RbGaUBr6 (P-31c) | r2SCAN+U | mean Bader basin volume (Rb): 30.8 Å³ | mean Bader basin volume (Ga): 24.5 Å³ | mean Bader basin volume (U): 20.4 Å³ | mean Bader basin volume (Br): 43.8 Å³
hexagonal dinickel silicide | r²SCAN | mean Bader basin volume (Ni): 10.8 Å³ | mean Bader basin volume (Si): 10.4 Å³
PuSBr (Pmmn) | r2SCAN+rVV10 | mean Bader basin volume (Pu): 21.2 Å³ | mean Bader basin volume (S): 30.7 Å³ | mean Bader basin volume (Br): 37.8 Å³
Hf6SiBi2 (P-62m) | r²SCAN | mean Bader basin volume (Hf): 18.1 Å³ | mean Bader basin volume (Si): 22.6 Å³ | mean Bader basin volume (Bi): 31.7 Å³
Ti4Co2Zn5 (P2/m) | r²SCAN | mean Bader basin volume (Ti): 11.0 Å³ | mean Bader basin volume (Co): 15.3 Å³ | mean Bader basin volume (Zn): 17.3 Å³
ZrNiAuIn (F-43m) | r²SCAN | mean Bader basin volume (Zr): 13.9 Å³ | mean Bader basin volume (Ni): 16.2 Å³ | mean Bader basin volume (Au): 22.3 Å³ | mean Bader basin volume (In): 17.6 Å³
SrAg4In (F-43m) | r²SCAN | mean Bader basin volume (Sr): 18.3 Å³ | mean Bader basin volume (Ag): 20.9 Å³ | mean Bader basin volume (In): 26.7 Å³
Ba8Au2Si (Cm) | r²SCAN | mean Bader basin volume (Ba): 45.5 Å³ | mean Bader basin volume (Au): 52.5 Å³ | mean Bader basin volume (Si): 51.0 Å³
ZnAu2F8 (P4/mcc) | r²SCAN | mean Bader basin volume (Zn): 8.5 Å³ | mean Bader basin volume (Au): 17.2 Å³ | mean Bader basin volume (F): 13.1 Å³
FrNaCdS2 (I-4m2) | r2SCAN+rVV10 | mean Bader basin volume (Fr): 41.8 Å³ | mean Bader basin volume (Na): 8.4 Å³ | mean Bader basin volume (Cd): 21.4 Å³ | mean Bader basin volume (S): 34.1 Å³
MnNi2 (Pnma) | r²SCAN | mean Bader basin volume (Mn): 10.6 Å³ | mean Bader basin volume (Ni): 12.1 Å³
Ba7BiSe5 (Cmcm) | r2SCAN+rVV10 | mean Bader basin volume (Ba): 31.1 Å³ | mean Bader basin volume (Bi): 64.6 Å³ | mean Bader basin volume (Se): 43.6 Å³
LaIn2Bi3 (Cmmm) | r2SCAN+rVV10 | mean Bader basin volume (La): 24.8 Å³ | mean Bader basin volume (In): 26.7 Å³ | mean Bader basin volume (Bi): 34.5 Å³
Y6Zn2Ga (Immm) | r²SCAN | mean Bader basin volume (Y): 22.9 Å³ | mean Bader basin volume (Zn): 30.4 Å³ | mean Bader basin volume (Ga): 41.8 Å³
BiSnSbO6 (P-31c) | r²SCAN | mean Bader basin volume (Bi): 18.1 Å³ | mean Bader basin volume (Sn): 10.0 Å³ | mean Bader basin volume (Sb): 9.0 Å³ | mean Bader basin volume (O): 14.4 Å³
SrMg4Sn2 (P42/mnm) | r²SCAN | mean Bader basin volume (Sr): 21.9 Å³ | mean Bader basin volume (Mg): 11.8 Å³ | mean Bader basin volume (Sn): 57.5 Å³
VS2 (R3m) | r2SCAN+rVV10 | mean Bader basin volume (V): 8.8 Å³ | mean Bader basin volume (S): 22.1 Å³
Ti9Cr4Ni (P63/mmc) | r²SCAN | mean Bader basin volume (Ti): 13.6 Å³ | mean Bader basin volume (Cr): 18.6 Å³ | mean Bader basin volume (Ni): 21.8 Å³
C14H10ClNO3S (P-1) | r2SCAN+rVV10 | mean Bader basin volume (C): 10.2 Å³ | mean Bader basin volume (H): 6.4 Å³ | mean Bader basin volume (O): 18.9 Å³ | mean Bader basin volume (N): 11.2 Å³ | mean Bader basin volume (S): 5.9 Å³ | mean Bader basin volume (Cl): 29.2 Å³
Ca2Au4In3 (Cmce) | r²SCAN | mean Bader basin volume (Ca): 14.7 Å³ | mean Bader basin volume (Au): 27.8 Å³ | mean Bader basin volume (In): 20.8 Å³
NaHgAs (Fddd) | r2SCAN+rVV10 | mean Bader basin volume (Na): 10.4 Å³ | mean Bader basin volume (Hg): 33.7 Å³ | mean Bader basin volume (As): 38.8 Å³
RbPaAs2 (R-3m) | r2SCAN+rVV10 | mean Bader basin volume (Rb): 29.4 Å³ | mean Bader basin volume (Pa): 22.0 Å³ | mean Bader basin volume (As): 36.4 Å³
Rb2Au2SnS4 (P-1) | r2SCAN+rVV10 | mean Bader basin volume (Rb): 27.5 Å³ | mean Bader basin volume (Au): 29.9 Å³ | mean Bader basin volume (Sn): 17.6 Å³ | mean Bader basin volume (S): 30.4 Å³
Ba2InSe4 (P-1) | r2SCAN+rVV10 | mean Bader basin volume (Ba): 27.6 Å³ | mean Bader basin volume (In): 20.1 Å³ | mean Bader basin volume (Se): 36.4 Å³
β-Sr2CrO4 (Pna21) | r2SCAN+U | mean Bader basin volume (Sr): 16.7 Å³ | mean Bader basin volume (Cr): 8.0 Å³ | mean Bader basin volume (O): 15.4 Å³
TaNb6Rh (Amm2) | r²SCAN | mean Bader basin volume (Ta): 17.6 Å³ | mean Bader basin volume (Nb): 16.9 Å³ | mean Bader basin volume (Rh): 20.3 Å³
Mg14ZnSb (Amm2) | r²SCAN | mean Bader basin volume (Mg): 15.3 Å³ | mean Bader basin volume (Zn): 44.8 Å³ | mean Bader basin volume (Sb): 47.5 Å³
C15H9F5N2O2SSe (P-1) | r2SCAN+rVV10 | mean Bader basin volume (F): 14.2 Å³
W4Mo5 (I4/mmm) | r²SCAN | mean Bader basin volume (W): 16.5 Å³ | mean Bader basin volume (Mo): 15.2 Å³
LaPdAl4 (Pmma) | r²SCAN | mean Bader basin volume (La): 23.4 Å³ | mean Bader basin volume (Pd): 32.4 Å³ | mean Bader basin volume (Al): 15.2 Å³
Pd2Pt5Al (Pbam) | r²SCAN | mean Bader basin volume (Pd): 14.5 Å³ | mean Bader basin volume (Pt): 17.0 Å³ | mean Bader basin volume (Al): 5.3 Å³
C32H28MnO10 (P-1) | r2SCAN+rVV10 | mean Bader basin volume (Mn): 9.9 Å³ | mean Bader basin volume (H): 6.1 Å³ | mean Bader basin volume (C): 9.8 Å³ | mean Bader basin volume (O): 15.1 Å³